Calculated properties

Q: What does r2SCAN give for Mg4Ni5Si3 (Amm2)?
A: The ΔEf is -0.43 eV per atom.

Task: estimate the r2SCAN+D4 result for BiF5 (bismuth pentafluoride) (C2/c).
Answer: ΔEf -1.96 eV per atom

Task: estimate the r2SCAN result for RuNiLaBaO6 (R3).
Answer: V/N 12.5 A^3/atom

Task: estimate the HSE06 result for TlGeI3 (R3c).
Answer: computed direct gap Eg^dir 1.99 eV

Q: What does HSE06 give for RbSrF3 (R3c)?
A: The computed band-gap energy is 8.20 eV.

Q: What does HSEsol give for TaLiO2 (P6_3/mmc)?
A: The ΔEf is -2.56 eV per atom.

Q: What does DD-r2SCANH give for monazite-type calcium sulfate (P2_1/c)?
A: The DD-r2SCANH minimum direct gap minus fundamental gap is 0.00 eV.

Q: What does rev-vdW-DF2 give for NaAs4O6Br (P6mm)?
A: The ΔEf is -1.24 eV per atom.

Q: What does r2SCAN give for Li2MnSn (P4/nmm)?
A: The ΔEf is -0.34 eV per atom.

Task: estimate the r2SCAN+rVV10 result for V2TeSeI2 (Imm2).
Answer: V/N 27.2 A^3/atom

Q: What does r2SCAN give for U3As2N3 (P3m1)?
A: The V/N is 17.2 A^3/atom.

Q: What does r2SCAN give for Zn2Mn2KAs3 (P4mm)?
A: The ΔEf is -0.48 eV per atom.